{"formula": "ScAl7N8", "sg": "Cm, No. 8", "case": "N on the Al site, at (0.51, 0, 0.01), Wyckoff 2a", "xc": "HSE06", "ε(3−/4−) − Ev [eV]": 4.98, "Ec − ε(3−/4−) [eV]": 0.40}
{"formula": "AgCuSnTe3 (001)", "sg": "P21/m, No. 11", "case": "AgTe2-terminated, with Sn beneath", "xc": "r2SCAN+rVV10", "E_surf [J/m²]": 0.38}
{"formula": "sapphire (alumina)", "case": "vacancy–Cl defect pair (V_Al–Cl_O)", "xc": "HSE06", "remark": "Cl_O–v_Al(+3) can rearrange into a lower defect; Cl_O–v_Al can rearrange into a lower defect; v_Al(+3) can rearrange into a lower defect; the host may rearrange around v_Al(+3); v_Al can rearrange into a lower defect", "binding energy Eb for p-type limit, EF = Ev (> 0 is attractive) [eV]": 2.51}
{"formula": "4H-silicon carbide", "sg": "P63mc, No. 186", "case": "P–F defect pair (P_C–F_C)", "xc": "HSE06", "binding energy Eb for (F_C-P_C) (q = +2) formed from F_C (q = +1) + P_C (q = +1) (> 0 is attractive) [eV]": 0.64, "binding energy Eb for (F_C-P_C) (q = +1) formed from F_C (q = 0) + P_C (q = +1) (> 0 is attractive) [eV]": 1.14, "binding energy Eb for (F_C-P_C) (q = 0) formed from F_C (q = -1) + P_C (q = +1) (> 0 is attractive) [eV]": 1.61}
{"formula": "Zr3TiN4 (100)", "sg": "Pm-3m, No. 221", "case": "ZrTiN2-terminated, with Zr2N2 beneath and, on the other side, Zr2N2-terminated, with ZrTiN2 beneath", "xc": "r2SCAN", "average surface energy of the two slab faces [J/m²]": 1.53, "mean direction-averaged surface stress (tensile positive) [N/m]": 3.3}
{"formula": "potassium tellurite (K2TeO3)", "sg": "P-3, No. 147", "case": "K-site vacancy, 1b (0 0 0.5), allowed μi giving the lowest defect E_form", "xc": "r2SCAN with HSE06 band edges", "remark": "further charges may be stable", "ΔHf (EF = E_VBM + Eg/2) [eV]": 0.48}
{"formula": "α-lanthanum metaborate (10-1)", "case": "terminated by 2 O, with B beneath", "xc": "r2SCAN", "surface relaxation Δz of the outer O atoms (relative to the slab center, outward positive) [Å]": -0.11}
{"formula": "Tl4SrMn3F12", "sg": "Im-3m", "case": "(100) surface, ending in SrMn3F8 over F and, on the other side, ending in F over Tl4F2", "xc": "r2SCAN+U", "average surface energy of the two slab faces [J/m²]": 0.31, "mean direction-averaged surface stress (tensile positive) [N/m]": 0.9}